Calculated properties

1. monoclinic Ti2ZrHfS8 (C2/m), sheet, 1 layer: HSE06+D3 EA 5.43 eV
2. rhombohedral VTe2H (R3m), sheet, 3 layers: HISS EA 3.82 eV
3. monoclinic CrSrBaO4 (P2_1/m), (010) surface plane, 8.7 Å film: PBEsol EA 2.71 eV
4. LiPoO2Br (P21/m), (001) surface, 14.3 Å film: HSE06 EA 3.67 eV
5. orthorhombic LaPSe (Pnma), (010) surface plane, 11.6 Å film: HISS+SOC EA 4.38 eV
6. monoclinic Ga2InP3 (C2), (100) surface plane, 17.7 Å film: PBEsol EA 4.11 eV
7. orthorhombic ZnFrI3 (Cmc2_1), (110) surface plane, 14.5 Å film: HSEsol EA 2.14 eV
8. monoclinic AgIBr2 (C2/m), (100) surface plane, 14.7 Å film: r2SCAN EA 5.14 eV